formula & symmetry & system & functional & remark & result \\
\hline
trigonal ordered In0.5Al0.5S & P3m1, no. 156 & - & r2SCAN with independent particles and HSE06's gap, at long wavelengths & - & long-wavelength birefringence in the independent-particle approximation 0.195; zero-frequency IPA refractive index n(0) 2.62 \\
Cu4HfTe4 & I-42m & gap: HSE06, wavelength: 800, thickness: 500 & r2SCAN with independent particles and HSE06's gap & - & spread of the absorption onset energy E_onset between polarisations 0.22 eV; α at λ = 800 nm 0.00 per μm; theoretical maximum solar cell efficiency for a film 500 nm thick 14.4 %; independent-particle electronic dielectric constant 9.26 \\
trigonal BaInGeF & P3m1, no. 156 & - & HSE06 & - & HSE06 Fermi surface complexity factor for electrons 5.6; HSE06 conduction-band effective mass in the light-mass direction 0.04 m₀; HSE06 conduction-band effective mass in the heavy-mass direction 3.01 m₀; smallest HSE06 direct gap between the first and second conduction bands near the band edge 1.33 eV; assured Fermi surface complexity factor for electrons from HSE06 5.6; assured DOS mass md* for electrons from HSE06 0.19 m₀ \\
chalcopyrite CuBS2 & - & - & HSE06 & without LO-TO splitting & ω_max(Γ) 690 cm⁻¹ \\
Sc2SnSb & Cmcm & - & r2SCAN & - & cell volume per atom 25 Å^3/atom \\
tetragonal ordered CdTe0.5Se0.25S0.25 & I-42m, no. 121 & - & derived from AMSET without the carriers' screening of phonons (r2SCAN's bands fitted to HSE06's, with spin-orbit coupling), and from the phonons' Boltzmann equation (r2SCAN+rVV10) & - & n-type zT_max at 900 K with κ_lat extrapolated from 300 K 0.406 \\
tetragonal KAgZnTe2 & I-4m2, no. 119 & - & HSE06 & - & total magnetic moment per atom 0.0 Bohr magnetons per atom \\
rhombohedral Tl2Ni3F8 & R-3m, no. 166 & - & r2SCAN+U & the magnetic order is undecided & max. atomic moment 1.75 μ_B; saturation magnetic polarisation Js 0.33 T; energetic preference for ferromagnetism over the lowest-lying alternative ordering 0.0 meV per magnetic atom \\
hexagonal Zr2ZnN & P6_3/mmc, no. 194 & - & PBEsol & - & E_f -1.1 eV/atom \\
orthorhombic Y2Cu2Sn & Cmmm, no. 65 & - & r2SCAN & - & net transport spin polarization along the majority-spin direction 0.00 %; ωp,min over all directions 3.16 eV; ωp (maximum over directions) 5.66 eV; ρ × λ 14.2 10⁻¹⁶ Ω m²; ρλ along the best axis 9.0 10⁻¹⁶ Ω m²; resistivity–mean free path product along the least favorable axis 21.5 10⁻¹⁶ Ω m² \\
Ag2HgSiTe3Se & Cm & - & AMSET (on HSE06's bands) & - & photodiode electron mobility μn 292.2 cm² V⁻¹ s⁻¹; hole drift mobility in the photodiode 114.5 cm² V⁻¹ s⁻¹ \\
orthorhombic Sc3AlO6 & Cmc2_1, no. 36 & - & Boltzmann equation in r2SCAN & - & ratio of coherence conductivity κc to total lattice thermal conductivity κL at room temperature (BTE with the r2SCAN functional) 17.43 %; ratio of the largest to the smallest principal lattice thermal conductivity at room temperature calculated with r2SCAN 1.78; minimum over directions of the r2SCAN lattice thermal conductivity (LTC) at room temperature 3.24 W m⁻¹ K⁻¹; mean relative phonon linewidth at room temperature (r2SCAN) 2.4 %; mean κ_lat at room temperature obtained by solving the phonon Boltzmann equation with r2SCAN force constants 4.55 W m⁻¹ K⁻¹ \\
trigonal SbS & P-3m1, no. 164 & - & rev-vdW-DF2 & - & cell volume per atom 26 Å^3/atom \\
orthorhombic CaPdGe & Imm2, no. 44 & - & r2SCAN & - & E_f -0.8 eV/atom \\
In4AsSe3 & I4/mmm & - & r2SCAN & - & relative spread of the superconducting gap over the Fermi surface (r2SCAN, with any SOC correction) 35 %; r2SCAN London penetration depth λL in the clean limit, including any SOC correction 42 nm; coherence length ξ of the defect-free superconductor from r2SCAN, with any correction for spin-orbit interaction 235 nm; electron–phonon coupling constant times mean square phonon energy (r2SCAN, including any spin–orbit correction) 109 meV²; ω_log (r2SCAN, with any SOC correction) 11.2 meV; clean-limit depairing current density 24.7 MA/cm² \\
rhombohedral Li7TaO6 & R3, no. 146 & - & r2SCANh & - & E_f -2.4 eV/atom \\